Computed values

compound, space group, system, theory, result
HfB₂, -, "(112̄0) thin film, approx. thickness 8 Å, Mg instead of the outermost Hf", rev-vdW-DF2, density of states N(E) averaged over approximately E_F ± 0.2 eV 0.238 states/eV per atom
orthorhombic GeSi₂, "Imma, No. 74", "(010) facet, 5.8 Å layer with hydrogen surface passivation", HSE06@PBE, ionization potential 4.90 eV